{"compound": "Eu1 Pd2 Si2", "space_group": "I4/mmm", "method": "r²SCAN", "net magnetization [μB per atom]": 0.0}
{"compound": "TaBe8Sn7As16", "space_group": "I-4", "method": "r²SCANh", "calculated VBM–CBM gap [eV]": 0.6}
{"compound": "Al4 C4 Sn1(10-10)", "space_group": "P63mc", "method": "r²SCAN+rVV10", "remark": "a learned potential puts a cut that couldn't be used 0.39 J/m² lower", "depth of the conduction band minimum below the vacuum level in semilocal DFT [eV]": 3.62, "semi-local DFT ionization potential (IP) [eV]": 4.60}
{"compound": "Bi1 O6 Ti2", "space_group": "P-31m", "method": "r²SCAN", "volume [Å3/atom]": 12}
{"compound": "DyTl", "space_group": "Pm-3m", "system": "(111) surface", "method": "r²SCAN", "surface formation energy [J/m^2]": 0.9}
{"compound": "Y4C5", "space_group": "Pbam", "system": "dilute Si solute", "method": "r²SCAN", "C-site substitutional solution enthalpy of Si [eV]": 0.07, "E_sol(Si_C) at the solubility limit [eV]": 1.65, "volume change per Si atom substituting for C [Å³]": 11.9}
{"compound": "Ge1 Mg6 O8", "space_group": "Fm-3m", "method": "r²SCAN", "volume [Å3/atom]": 10}
{"compound": "ordered Mg0.75Cd0.25S", "space_group": "P-43m", "method": "r²SCAN", "E_f [eV atom⁻¹]": -1.4}
{"compound": "Ga2 Sc1(010)", "space_group": "Cmmm", "method": "RPBE", "remark": "on (010), O next to Sc, H to Ga and Sc", "E_a(H2O(g) dissociative adsorption, RPBE) [eV]": 0.19, "RPBE energy barrier for H2O dissociation from the molecularly adsorbed state [eV]": 0.74, "H2O dissociation TS energy (RPBE) [eV]": 0.185, "final-state energy E_FS for H2O dissociation (adjacent fragments, RPBE) [eV]": -0.83}
{"compound": "Ir1 Mo1 Ti3", "space_group": "Cmcm", "method": "r²SCAN", "density [g/cm^3]": 9.19, "decomposition energy (negative if stable) [meV/atom]": -12, "crystal binding energy relative to isolated atoms [eV atom⁻¹]": 5.92, "density of states at the Fermi level [per eV per atom]": 0.35}
{"compound": "Cu1 Dy1 O1 Se1", "space_group": "P4/nmm", "method": "r²SCAN", "E_f [eV atom⁻¹]": -2.2}
{"compound": "ordered Mg0.2Cd0.8Se", "space_group": "I-4", "method": "r²SCAN+rVV10", "volume [Å3/atom]": 28}